Simulation summary

An ordered monolayer of the alkene C14H12 (Si-H* + R-CH=CH2 → Si-CH2CH2R*, R = biphenyl-4-yl) on H-terminated Si(111) (one H per surface Si atom) (5.21 molecules per nm², 2 per cell) was studied in optB88-vdW on rev-vdW-DF2 geometries (remark: not checked against measurements), where its monolayer formation energy per molecule from the uncoated substrate and the vapor (negative values favorable) equals -1.94 eV.
Within PBEsol (partly with r2SCAN force constants) + T-matrix, a substitutional Pd impurity at the Al site in wurtzite AlN (neutral, 3 unpaired electrons) (remark: not checked against measurements; leaves out scattering by the defect's spin or reorientation) is found to have a phonon frequency at the scattering resonance of 3.0 THz.
O bound to the Ti vacancy in TiAl (space group P4/mmm, tetragonal) (O next to 2 Al and 3 Ti, including the vacancy's formation, O taken from H2O with release of H2, removed Ti referred to the pure element) was studied in r2SCAN meta-GGA (remark: not checked against measurements; run without spin, though r2SCAN would give the crystal moments), where its solution energy without ZPE correction equals 0.40 eV and its ZPE-corrected solution energy equals 0.17 eV.
monoclinic P21/c Hf0.25Zr0.75O2 doped with 3.12% Ce on the cation sites (stress-free, one quasi-random Zr24Hf7CeO64 cell) was studied in HSE06 hybrid DFT (remark: not checked against measurements), where its ε∞ (mean) equals 4.49.
gaseous Ag(hfac)(PEt3) (hfac: hexafluoroacetylacetonato) was studied in PBE0-D3(BJ), where its dipole moment of the molecule, μ equals 9.44 D, its HOMO energy, E_HOMO equals -6.82 eV, its computed ΔE_HOMO-LUMO equals 5.16 eV, its ZPE equals 701.3 kJ/mol, its standard-state entropy at 298 K equals 733 J/(mol K) and its harmonic wavenumber of the strongest infrared band equals 1183 1/cm.
Within rev-vdW-DF2, SiH3SiHSiH3 adsorbed on Si-terminated NbSi2(10-12) (remark: some starts fell apart, so it may be short-lived) is found to have a shortest Si-Si bond length at the adsorbate/surface interface of 2.31 angstrom, a nearest surface Nb distance from adsorbate Si of 2.62 angstrom, a nearest surface Nb distance from adsorbate H of 1.90 angstrom, a r_max(Si–H), adsorbate-internal bonds of 1.77 angstrom and a max. Si-Si bond length (adsorbate) of 2.57 angstrom.
Within rev-vdW-DF2//r2SCAN+rVV10, the reaction C2H5S* + H* → EtSH at a full inhibitor layer of ethanethiol (bound by EtSH + OH* → C2H5S* + H2O; 3.3 per nm²) on amorphous HfO2 with 6.7×10¹⁴ OH/cm² (1.19 nm² cell) (remark: r2SCAN+rVV10 missed its lab check on layers' densities and losses; one patch of a glass that a learned potential made; the reference surface relaxed to a lower form) is found to have an Ea of 0.73 eV, a reaction energy excluding product desorption of 0.73 eV, a ΔE_rxn to the separated products of 2.10 eV and a reaction energy for desorption of the gaseous product of 1.37 eV.
Within CCSD(T)//PBE0-D3(BJ), the gas-phase reaction [Y(SiH3)3]2 → 2 Y(SiH3)3 (remark: not checked against measurements) is found to have a dissociation enthalpy (T = 298 K) of 365.2 kJ/mol.